Task: estimate the r2SCAN ΔSCF on r2SCAN+rVV10 geometries result for a surface Zr atom (bonded to 7 O, and to O of the adsorbate; 1.9 Å below the adsorbate-free surface's top heavy atom) beside reacted H2O2 (split into HO2 (on Zr) and H (on O)) on hydroxylated m-ZrO2(-111) slab with 4.5 bridge-bonded OH per nm² of surface (at a coverage of 0.75/nm²) (remark: its lab check passed, but had no case like this; other products may be lower; less sure for a transition metal in a compound).
Answer: Zr 3d5/2 binding energy shift relative to the substrate peak 0.23 eV, initial-state component of the Zr 3d5/2 binding energy shift with respect to the substrate line 0.16 eV and final-state contribution to the Zr 3d5/2 core-level shift relative to the substrate peak 0.07 eV

Q: What does PBEsol ΔSCF on r2SCAN+rVV10 geometries give for a Zr atom (in C12H33N4Zr; bonded to 4 N, and to O of the surface) of reacted Zr(NEtMe)4 (turned into C12H33N4Zr (with H from the slab, on O)) on (0001) surface of α-quartz (SiO2) with 9.7 geminal silanol groups per nm² (at a coverage of 0.70/nm²) (remark: not checked against measurements; other products may be lower; less sure for a transition metal in a compound)?
A: The core-level Zr 3d5/2 binding-energy shift (relative to Zr bonded to 4 N in gaseous Zr(NEtMe)4) is 0.49 eV.